Calculated properties

crystal; case; theory; remark; net charge on Hf from ground-state IAO population analysis [e]
amorphous HfO2 on amorphous Al2O3; "Hf atom (bonded to 6 O at 2.05 to 2.26 Å; 2.6 Å from the defect's centre; 3.4 Å into the amorphous HfO2 from the interface) at an O vacancy (charge 0; 5.1 Å into the amorphous HfO2 from the interface) in a stack"; HSE06; one small model of the interface; 1.36